First-principles data

When a (221)-oriented B2 PdIn surface is calculated with DFT-r2SCAN, the γ_surf is 1.03 J/m².
We ran r2SCAN+rVV10 on a (0001)-oriented trigonal PtAuTe4 surface (space group P-3m1) and found that its γ_surf is 0.29 J/m².
When a (100)-oriented cubic LaNiBi surface (space group F-43m) (treated as non-magnetic) is calculated with DFT-r2SCAN, the γ_surf is 0.84 J/m².
When a (1-10)-oriented triclinic Cd2ZnAlSi2As5S surface (space group P1) is calculated with DFT-r2SCAN, the γ_surf is 0.55 J/m².
When a (012)-oriented orthorhombic VRuB4 surface (space group Pmmn) is calculated with DFT-r2SCAN, the γ_surf is 3.02 J/m².
When a (111)-oriented cubic LiTl2CrF6 surface (space group Fm-3m) is calculated with DFT-r2SCAN, the γ_surf is 0.25 J/m².
We ran r2SCAN+rVV10 on a (110)-oriented cubic Cs3In5F12 surface (space group Im-3m) (remark: perhaps lowered by a distortion) and found that its γ_surf is 0.01 J/m².
When a (100)-oriented orthorhombic LaNiH4 surface (space group Cmcm) (treated as non-magnetic) is calculated with DFT-r2SCAN, the γ_surf is 0.96 J/m².
We ran DFT-r2SCAN on a (21-31)-oriented rhombohedral BeGaBO4 surface (space group R-3) and found that its γ_surf is 1.09 J/m².
We ran DFT-PBEsol on a (100)-oriented tetragonal La5Ge3N surface (space group P4/ncc) and found that its γ_surf is 0.81 J/m².
We ran DFT-r2SCAN on a (0001)-oriented trigonal Li3Ag2Zn4 surface (space group P-3m1) and found that its γ_surf is 0.76 J/m².
We ran r2SCAN+rVV10 on the (60-1) surface of GeSiH3 (space group C2/m) and found that its γ_surf is 0.12 J/m².
When a (201)-oriented cubic Mo6IrSi surface (space group Pm-3) is calculated with DFT-PBEsol, the γ_surf is 3.14 J/m².
When a (100)-oriented monoclinic TiV6O17 surface (space group C2/m) is calculated with r2SCAN+D4, the γ_surf is 0.31 J/m².
When a (210)-oriented orthorhombic BaLu2MnO5 surface (space group Pnma) is calculated with r2SCAN+U, the γ_surf is 1.16 J/m².
When the (120) surface of GaAl3N4 (space group Pmn21) is calculated with DFT-r2SCAN, the γ_surf is 2.32 J/m².
When a (001)-oriented orthorhombic BeAlRhSe4 surface (space group Imma) is calculated with DFT-r2SCAN (remark: may be polar), the γ_surf is 0.68 J/m².
When a (21-30)-oriented wurtzite beryllia surface (space group P63mc) is calculated with DFT-r2SCAN, the γ_surf is 1.63 J/m².